phonons alone in r2SCAN, at 300 K gives V3S (I-42m) an electron λ_mfp (300 K, r2SCAN, any SOC correction applied) of 1.3 nm and a resistivity due to phonon scattering at 300 K, calculated with the r2SCAN functional and any correction for spin-orbit interaction of 185.84 μΩ·cm.
r²SCAN predicts that cubic Ca₆TiO₈ (Fm-3m) has a cell volume per atom of 13.9 Å^3/atom.
In the lab, LiInSe2 (orthorhombic, Pna21) shows a density of 4.47 g/cm³. r²SCAN gives chalcopyrite LiInSe2 (I-42d) a density of 4.41 g/cc, an energy above the lowest-energy combination of other phases of -72 meV per atom and a cohesive energy (E_coh) of 3.31 eV/atom.
PBEsol predicts that orthorhombic Ti₂PbSi₃ (Pmmn) has a resistivity of a square wire of width 8 nm at 300 K of 57.2 μΩ·cm.